Task: estimate the HSE06 at r2SCAN's lattice result for a fluorine–vacancy defect pair (F_N–Vac_Ga) in wurtzite gallium mononitride (charge 0, C1 but nearly Cs symmetry).
Answer: average distance between the defect F atom and 3 neighboring Ga atoms 2.088 Å